First-principles data

* boron nitride (F-43m): G0W0@r2SCAN computed Eg^QP (G₀W₀) 6.61 eV; vs experiment: band gap 6.5 eV (cubic)
* BaZr(BO3)2 (R-3c): G0W0@r2SCAN computed Eg^QP (G₀W₀) 7.15 eV
* GaAuZn3S5 (P1): G0W0@r2SCAN computed Eg^QP (G₀W₀) 2.64 eV
* Mg(OTf)2 (R-3): G0W0@r2SCAN computed Eg^QP (G₀W₀) 11.28 eV
* Ca2SnO4 (Pbam): G0W0@r2SCAN computed Eg^QP (G₀W₀) 5.22 eV; vs experiment: band gap 5.05 eV
* Ga4SiC4 (P63mc): G0W0@r2SCAN computed Eg^QP (G₀W₀) 1.64 eV
* ordered Ga0.5Al0.5Sb (I-42d): G0W0@r2SCAN computed Eg^QP (G₀W₀) 1.55 eV
* ZrCa2O4 (Pbam), atoms: as cut: G0W0@r2SCAN computed Eg^QP (G₀W₀) 6.23 eV